Compound & Symmetry & Case & Theory & Remark & Result \\
\hline
4H-SiC & P63mc & C on Si's site next to interstitial C, 4H polytype, charge +1, spin 1/2, on the quasi-cubic site of Si, about Cs symmetry, nucleus: C with 1 C at 1.47 Å and 3 Si at 1.90 to 2.02 Å, 2.34 Å from the atom with the most spin & DFT-HSE06 & - & A_iso(¹³C) 51.4 MHz; dipolar ¹³C hyperfine coupling constant T (A∥ = a_iso + 2T) 4.02 MHz; spin density integrated over the atom's Voronoi cell 0.042 electrons; local s-channel spin population (PAW-sphere projection) 0.007 electrons; atomic p spin population ρ_p (PAW sphere) 0.020 electrons \\
C & Fd-3m & substitutional Be neighboring substitutional O (Be_C–O_C), charge -1, spin 1/2, about Cs symmetry, nucleus: C with 3 C at 1.48 to 1.49 Å, with the most spin & r²SCAN on HSE06 geometries & in a test radical the isotropic part was over 25% off the all-electron value & A_iso(¹³C) 212 MHz; dipolar ¹³C hyperfine coupling constant T (A∥ = a_iso + 2T) 81.6 MHz \\